Formula & Symmetry & Method & Sommerfeld coefficient [mJ/(mol K²)] \\
\hline
hexagonal RaAu$_2$ & P6/mmm & PBEsol with the coupling to phonons & 2.44 \\
cubic KBaHg$_2$ & Fm$\bar{3}$m & PBEsol with the coupling to phonons & 17.73 \\
LiHfRh2 & Fm-3m & PBEsol with the coupling to phonons & 5.06 \\
tetragonal PdAg$_3$ & I4/mmm & PBEsol with the coupling to phonons & 3.24 \\
Ti2W & P-3m1 & PBEsol with the coupling to phonons & 20.92 \\
tetragonal MgPt & P4/mmm & PBEsol with the coupling to phonons & 1.11 \\
BaSrAu2Sb2 & P-6m2 & PBEsol with the coupling to phonons & 3.72 \\
CaPdAlSi & Cmcm & PBEsol with the coupling to phonons & 6.59 \\